Calculated properties

| crystal | system | functional | remark | result |
|---|---|---|---|---|
| oxygen vacancy near the a-SiO2/a-InGaZnO4 interface | 4.2 Å from interface 1 in a-InGaZnO4, coordinated by 1 Ga and 2 In | HISS | one site in one model; a metastable level in HSE06; the glass itself may hold the carrier; not converged with the cell's size; the same calculation in HSE06 missed its lab check | thermodynamic charge-state transition energy (+1/0) measured from the valence band top of amorphous InGaZnO4 2.68 eV |
| V_O + S near the interface of a-Al2O3 on a-InGaZnO4 | 0.6 Å from interface 1 on the amorphous Al2O3 side | TASK | one site in one model; includes a wider rearrangement of the stack; its depth differs with its charge; the same calculation in HSE06 missed its lab check | thermodynamic charge-state transition energy (+4/+2) measured from the valence band top of amorphous InGaZnO4 0.79 eV |